Q: What does r²SCAN hyperfine tensors give for the NV⁻ defect in diamond containing 2.45% carbon-13 and strained by (+0.6, +0.6, 0)%?
A: The nuclear memories per centre is 0.986.